| formula | system | method | remark | ¹⁷O NMR quadrupolar coupling parameter C_Q [MHz] |
|---|---|---|---|---|
| a-InGaZnO$_{4}$ (cooling rate 270 K/ps) | O atom (bonded to 2 In and 2 Zn; 2.47 Å from the defect) at interstitial H (charge -1; as H on metal; nearest metals Ga at 1.6 Å, Zn at 2.3 Å, Zn at 2.5 Å, In at 3.1 Å and Ga at 3.1 Å) | LAK on r²SCAN geometries | such values missed their lab check; a learned potential made the glass; usually not the lowest form at this charge | -1.91 |